With r²SCAN+rVV10, we obtain for Ba₃Ge₄P₆ (P2₁/m) a 5p orbital population per Ba atom (occupied states) of 6.0, a DOS-weighted average of E − E_VBM over occupied Ba 5p states of -13.39 eV, a 4s orbital population per Ge atom (occupied states) of 1.3, a DOS-weighted average of E − E_VBM over occupied Ge 4s states of -9.45 eV, a 4p orbital population per Ge atom (occupied states) of 2.5 and a 3p orbital population per P atom (occupied states) of 4.1.
With r2SCAN, we obtain for BiAlGeO5 (C2/c) a 6s orbital population per Bi atom (occupied states) of 1.8, a DOS-weighted average of E − E_VBM over occupied Bi 6s states of -8.19 eV, a 6p orbital population per Bi atom (occupied states) of 1.3, a DOS-weighted average of E − E_VBM over occupied Bi 6p states of -3.82 eV, a 3p orbital population per Al atom (occupied states) of 0.7 and a DOS-weighted average of E − E_VBM over occupied Al 3p states of -4.34 eV.
With r²SCAN+rVV10, we obtain for C₆HCl₆N (Pbcm) a 3p orbital population per Cl atom (occupied states) of 5.0 and a DOS-weighted average of E − E_VBM over occupied Cl 3p states of -2.96 eV.
Calculations on Al₄FePt₂ (R3̄m) with r2SCAN yield a 3d orbital population per Fe atom (occupied states) of 6.9, a Fe 3d-band center vs. EF (occupied states) of -2.27 eV, a 5d orbital population per Pt atom (occupied states) of 9.0, a Pt 5d-band center vs. EF (occupied states) of -4.67 eV, a 3p orbital population per Al atom (occupied states) of 2.2 and an Al 3p-band center vs. EF (occupied states) of -4.28 eV.